Q: What does GGA-PBEsol give for a V_N (q = 0) center (site 2 of 4) in monoclinic Hf4Zr3N7 (hafnium zirconium nitride) (C2/m) (42 atoms per supercell, pure elements as reference)?
A: The ΔE_f is 3.41 eV.

Task: estimate the r²SCAN result for monoclinic ordered Ga0.75Al0.25N (Cm).
Answer: minimum atomic pair distance r_min 1.894 angstrom

Task: estimate the SCAN+rVV10 result for the (11-20) surface of Sb3Te2 (R-3m) (10.5 Å film).
Answer: density of states within about 0.2 eV of the Fermi energy 0.433 states/eV per atom

Q: What does r²SCAN give for a (100) slab of orthorhombic BaNiGe (barium nickel germanide) (Pnma) (5.9 Å thick layer)?
A: The theoretical bandgap energy is 0.00 eV.

Q: What does mTASK give for orthorhombic ordered InSe0.5S0.5 (Imm2)?
A: The CBM effective mass is 0.22 m0.

Task: estimate the PBEsol+U result for the (010) surface of BeZnTe2 (Pna21) (8.2 Å film) (remark: doubtful: it includes the strain energy of another functional's geometry).
Answer: surface formation energy 0.37 J/m2

Task: estimate the BEEF-vdW result for a Si_Sb center in tetragonal Ba2Mg4Sn3Sb (barium magnesium tin antimonide) (P-4m2) (site fraction 1/4) (remark: doubtful).
Answer: density of states within about 0.4 eV of the Fermi energy 0.267 states/eV per atom

Task: estimate the HSE result for the monoclinic intermetallic Pd8Cu3(100) surface (C2/m) (8.3 Å thick layer).
Answer: work function Φ 4.93 eV

Task: estimate the LDA result for tetragonal La4Ru4SnGeSi2 (I4mm) (remark: doubtful: it includes the strain energy of another functional's geometry).
Answer: formation enthalpy -0.65 eV/atom

Q: What does GGA-PBEsol give for a V_Ir (q = 0) center in tetragonal intermetallic IrCuAl6 (P4/mmm) (periodic cell with 32 atoms)?
A: The density of states within about 0.4 eV of the Fermi energy is 0.367 states/eV per atom.

Task: estimate the GGA-PBEsol result for Hf substituting for Ni in B2 NiMn (Pm-3m) (1 in 16).
Answer: density of states within about 0.4 eV of the Fermi energy 0.821 states/eV per atom, spin polarization P close to the Fermi level -38.36 %, net magnetic moment of the simulation cell (spin only) 65.13 Bohr magnetons and highest spin magnetic moment among all atomic sites 3.390 Bohr magnetons

Task: estimate the mBEEF result for the monoclinic intermetallic Pt2Pd4In(100) surface (C2/m) (8.6 Å thick layer).
Answer: density of states within about 0.2 eV of the Fermi energy 1.126 states/eV per atom

Task: estimate the HSE result for BeAg2SiSe4 (I-4).
Answer: threshold energy for strong absorption (10 per micrometer) 3.497 eV, optical reflectivity at a wavelength of 589 nm 20.16 %, n(589 nm) 2.630, imaginary part of the refractive index at 589 nm 0.000, n(193 nm) 2.355 and imaginary part of the refractive index at 193 nm 1.711

Q: What does GGA-PBEsol give for a Pt_Pd center (site 2 of 4) in tetragonal Y2Pd9Te (yttrium palladium telluride) (P4/mmm) (site fraction 1/36)?
A: The density of states within about 0.4 eV of the Fermi energy is 0.544 states/eV per atom.

Q: What does HISS give for a (100) slab of monoclinic Ru4NiSi5 (ruthenium nickel silicide) (C2/m) (17.6 Å thick layer) (remark: doubtful: it includes the strain energy of another functional's geometry)?
A: The surface formation energy is 1.71 J/m2.

Task: estimate the HSE result for the (11-20) surface of HfNbCN (P3m1) (6.2 Å film).
Answer: theoretical bandgap energy 0.00 eV